Calculated properties

monoclinic Ca2Li3PN4 [C2/m] was studied in DD-RSH-CAM, where its theoretical bandgap energy equals 3.97 eV.
Within r2SCAN, trigonal Hf9RbN10 [P-3m1] is found to have a theoretical bandgap energy of 0.00 eV.
AlSi6C6NH [P-3m1] was studied in HSE06, where its theoretical bandgap energy equals 1.50 eV.
monoclinic AlMgSbTe [Pc] was studied in HSE06, where its theoretical bandgap energy equals 2.40 eV.
Within GW (G0W0@r2SCAN), CaO [P63/mmc] is found to have a theoretical bandgap energy of 6.59 eV. Measurements on CaO (Fm-3m) find a band gap of 6.9 eV (direct, optical).
Within HSE06, monoclinic KOH [P21/c] is found to have a theoretical bandgap energy of 5.60 eV.
triclinic ordered Hf0.25Zr0.75O2 [P1] was studied in HSE06, where its theoretical bandgap energy equals 5.54 eV.
tetragonal Mg3Y2Ge3O12 [I41/acd] was studied in HSE06, where its theoretical bandgap energy equals 5.31 eV.